Computed values

BiAlO3 (R32)
functional: r²SCAN
softest optical mode frequency at q = 0 (negative if unstable): 70.78 cm^-1

vacancy-ordered double perovskite Rb2ZrCl6 (Fm-3m)
functional: GGA-PBEsol
K0: 13 GPa

CuPt-ordered InGaP2, +1.5% (0001) biaxial strain
functional: MACE-MPA-0 (machine-learned potential)
softest optical mode frequency at q = 0 (negative if unstable): 68.39 cm^-1

KLaCo2O6 (P4/mmm)
functional: GGA-PBEsol
DOS near EF (about ±0.2 eV): 0.667 states/eV per atom
spin polarization around the Fermi energy: -72.83 %
largest local spin magnetic moment μ_spin: 1.720 μB

CdMgTe2 (P3m1), -1.6% (0001) biaxial strain
functional: PBE+D3(BJ)
electron band mass: 0.12 m0

InVO3 (R3c), -2.4% [0001] uniaxial strain
functional: GGA-PBEsol
DOS near EF (about ±0.2 eV): 0.589 states/eV per atom
spin polarization around the Fermi energy: 95.53 %
largest local spin magnetic moment μ_spin: 1.434 μB
strain energy: 2.080 meV per atom
σ_uniaxial (tensile > 0): -2.435 GPa

HgCdSe2 (P3m1), under +4.5% shear between [1-100] and [0001]
functional: GGA-PBEsol
remark: without LO-TO splitting
highest-frequency Γ mode without LO–TO splitting: 180 cm^-1

CaY6Ag (P-6m2)
functional: SevenNet-l3i5 (machine-learned potential)
remark: without LO-TO splitting
highest-frequency Γ mode without LO–TO splitting: 140 cm^-1

KCo2In9 (P6/mmm)
functional: GGA-PBE
total magnetic moment per atom: 0.00 μB/atom

NbMoSe2Te2 (P-6m2), at a pressure of 3 GPa
functional: vdW-DF-cx
remark: doubtful: the average over energy may be far from the value at the Fermi level itself, and can even change the other way
DOS near EF (about ±0.2 eV): 0.813 states/eV per atom

BaCu2SnSe4 (Ama2), -2.4% biaxial strain in the (100) plane
functional: GGA-PBE
largest Se–ligand distance in the first coordination shell: 2.610 Å

Cu (Fm-3m)
functional: GFN1-xTB (tight binding)
total energy with respect to the body-centered cubic phase: -20.70 meV per atom

Ga3Al2As3Sb2 (I-4m2)
functional: PET-OMat-S (machine-learned potential)
volume: 26.2 Å^3/atom

WV3Si2Ge2 (Pm), +1.5% shear strain between [010] and [100]
functional: PET-OMAD-S (machine-learned potential)
strain energy: 0.160 meV per atom
tangential stress: 0.009 GPa

Bi2O2Se (I4/mmm), -2.4% [001] uniaxial strain
functional: PBE+D3(BJ)
theoretical direct gap Eg,dir: 1.418 eV

Pt2Ga3 (P-3m1)
functional: PBEsol+SOC
theoretical bandgap: 0.00 eV